crystal; symmetry; case; theory; remark; result
tetragonal Ti₃WCo₂; P4/mmm; -; DFT (PBEsol); -; atomic volume 13.7 Å3/atom
rhombohedral KGeP; R3m; -; DFT (PBEsol); doubtful; ε(0) 11.9
C54 TiGe₂; Fddd; biaxially strained by -2% in the (100) plane; PBEsol+DMFT; -; "largest persistent d-electron local moment in the paramagnet 0.082 μB; largest unscreened (instantaneous) d-shell local moment 1.637 μB; quasiparticle mass enhancement factor m*/mb 1.109"
NbW2MoSi8; Cmmm; -; r2SCAN+SOC; -; D(E) averaged from about 0.4 eV below to about 0.4 eV above EF 0.203 states/eV per atom
monoclinic Sc₂In₃YN₆; C2/m; -; PET-OMAD-S (machine-learned potential); -; "modulus of rigidity (Hill average) 93.53 GPa; VRH-averaged elastic modulus E 238.8 GPa; Hill-averaged Poisson ratio 0.277; longitudinal acoustic velocity (polycrystalline average) 6.677 km/s; transverse elastic wave velocity in the polycrystal 3.711 km/s; θD from the mean sound velocity 532.0 K"
Cd4Zn3S6Se; R3m; at 2 GPa; hybrid DFT (HSE06); -; calculated lowest direct bandgap 1.787 eV
MgCdMn4Te6; P3m1; -; DFT (r2SCAN); not the ground state; min. optical phonon freq. at Γ (imag. as negative) 20.02 cm^-1
rhombohedral YInCO; R3̄m; -; DFT (r2SCAN); -; calculated band gap 0.77 eV
cubic ZrCu₂Ga; Fm3̄m; uniaxially strained by -1.5% along [111]; HISS+SOC; -; atomic volume 14.7 Å3/atom
Li2Ga2SeSTe2; P1; -; PET-OMAD-S+D3(BJ) (machine-learned potential); -; atomic volume 23.8 Å3/atom
MgHgZnS3; Cm; -; r2SCAN+D3(BJ); -; formation energy per atom -0.99 eV atom⁻¹
tetragonal MgHfPt₄Zn₂; P4/mmm; -; MACE-MPA-0 (machine-learned potential); -; atomic volume 15.9 Å3/atom
cubic NaScRuH₆; F4̄3m; in the NaYRuH₆ lattice; DFT (r2SCAN); -; calculated lowest direct bandgap 2.666 eV
hexagonal MnPtGa; P6₃/mmc; -; PET-OMat-S (machine-learned potential); -; min. optical phonon freq. at Γ (imag. as negative) 60.88 cm^-1
monoclinic Y₄Te₃S₄; C2/m; -; TM; -; atomic volume 27.2 Å3/atom
orthorhombic Ti₂Ge; Fmmm; -; PBEsol+DMFT; -; calculated band gap 0.00 eV
bismuthinite (Bi₂S₃); -; uniaxially strained by -1.6% along [001]; PET-OMat-S+D3(BJ) (machine-learned potential); -; "strain energy per atom 1.107 meV/atom; axial stress under uniaxial loading (tensile positive) -0.949 GPa"
trigonal SnBi₄Se₇; P3̄m1; -; hybrid DFT (HSE06); -; "calculated lowest direct bandgap 0.728 eV; harmonic average of the effective mass of holes over crystal directions 0.303 m0"
YCoSi2; Cmcm; on the lattice of LaCoSi2; MS1; -; magnetic moment 0.14 μB/atom
tetragonal Mn₃FeNi₂; P4/mmm; -; SevenNet-l3i5 (machine-learned potential); doubtful: it relaxed to a cell whose proportions differ from the given one's by over 8%; min. optical phonon freq. at Γ (imag. as negative) 133.0 cm^-1
BeInAlTeSe3; P1; at 1.5 GPa; DFT (PBEsol); -; calculated band gap 1.29 eV
monoclinic Be₂HgZnTe₄; Cm; -; DD-RSH-CAM; -; calculated band gap 2.02 eV
hexagonal Ti₃Ni₂Ag₃; P6̄2m; -; MACE-MPA-0 (machine-learned potential); -; formation energy per atom -0.16 eV atom⁻¹
tetragonal MoIr₂Cu; P4/mmm; -; DFT (PBEsol); -; room-temperature resistivity 13.5 uOhm cm